compound & symmetry & case & functional & result \\
\hline
trigonal Re2S3Se & P3m1 & - & rev-vdW-DF2 & density of states within about 0.2 eV of the Fermi energy 0.828 states/eV per atom \\
fluorite-type PtSn2 & Fm-3m & - & LDA (VWN) & density of states within about 0.2 eV of the Fermi energy 0.351 states/eV per atom \\
MnP-type PtGe & Pnma & +1% biaxial strain in the (001) plane, other dimensions held & GGA-PBEsol & density of states within about 0.2 eV of the Fermi energy 0.257 states/eV per atom; E$_{strain}$ 3.486 meV per atom; average in-plane stress (tensile positive) 3.563 GPa \\
Pb$_{2}$SiC & Pmm2, #25 & - & rev-vdW-DF2 & density of states within about 0.2 eV of the Fermi energy 0.347 states/eV per atom; average v$_{F}$ 8.412 10⁵ m/s \\